Computed values

- AlInScN3 (Cm): PBE average distance from Al to its 4 nearest neighbors 1.911 Å
- AlScGa2As4 (Pc), (2+2) SL: PBE average distance from Al to its 4 nearest neighbors 2.482 Å, average distance from Sc to its 4 nearest neighbors 2.625 Å
- AlInN2 (Cm): PBEsol average distance from Al to its 4 nearest neighbors 1.933 Å
- AlIn2GaN4 (Cm), 1 + 1 superlattice: PBE average distance from Al to its 4 nearest neighbors 1.950 Å, average distance from Ga to its 4 nearest neighbors 2.002 Å